{"compound": "MnP-type PtGe", "method": "DFT-PBEsol", "DOS within ~0.2 eV of EF [states/eV per atom]": 0.266}
{"compound": "Na-Bi compound Na3Bi", "space_group": "Fm-3m", "method": "MACE-MPA-0 (machine-learned potential)", "volume per atom [Å³ per atom]": 28.4}